{"formula": "Sc6Rh30Ge19", "sg": "P-6, no. 174", "xc": "r²SCAN", "net magnetization [μB/atom]": 0.0}
{"formula": "ordered Na1.25Li0.75O", "sg": "P-42m, no. 111", "xc": "vdW-DF3-opt2", "net magnetization [μB/atom]": 0.0}
{"formula": "ThAsBr", "sg": "Pmmn, no. 59", "xc": "r2SCAN+rVV10", "net magnetization [μB/atom]": 0.0}
{"formula": "GeSb2O5", "sg": "C2/c, no. 15", "xc": "GGA-PBEsol", "net magnetization [μB/atom]": 0.0}
{"formula": "Li2CaSc3Al4", "sg": "P4/mmm", "xc": "r²SCAN", "net magnetization [μB/atom]": 0.0}
{"formula": "Ga2Si2O7", "sg": "C2/m", "xc": "HSE", "net magnetization [μB/atom]": 0.0}
{"formula": "Na2CaPt", "sg": "Cmcm, no. 63", "xc": "r²SCAN", "net magnetization [μB/atom]": 0.0}
{"formula": "Rb3BN2", "sg": "Pnnm, no. 58", "xc": "r2SCAN+rVV10", "net magnetization [μB/atom]": 0.0}
{"formula": "Li3AgS2", "sg": "Ibam, no. 72", "xc": "r2SCAN+rVV10", "net magnetization [μB/atom]": 0.0}
{"formula": "PbLaCuSe2S", "sg": "Cmcm", "xc": "r2SCAN+rVV10", "net magnetization [μB/atom]": 0.0}
{"formula": "BaMg(CO3)2", "sg": "R-3", "xc": "r²SCAN", "net magnetization [μB/atom]": 0.0}
{"formula": "LiRa2(BO3)F2", "sg": "P-421m, no. 113", "xc": "r²SCAN", "net magnetization [μB/atom]": 0.0}